First-principles data

[a learned potential, which relaxed it where DFT didn't] Al3Mg3LiSi2 (P-62m, hexagonal): volume from machine-learning force field relaxation without DFT refinement = 17.51 Å³ per atom, MLIP formation energy of the MLIP-relaxed structure = -0.030 eV atom⁻¹, MLIP E_hull (MLIP-relaxed structure) = 138 meV per atom